| compound | space group | system | theory | mean atomic volume [A^3/atom] |
|---|---|---|---|---|
| orthorhombic TiW2B4 | Immm | non-spin-polarized | GGA-PBE | 9.6 |
| cubic IrPTe | P213 | - | GGA-PBE | 18.8 |
| hexagonal NaCaCu2P2 | P63/mmc | - | r²SCAN | 18.6 |
| CrRu3Si3Te | R3 | - | r²SCAN | 14.7 |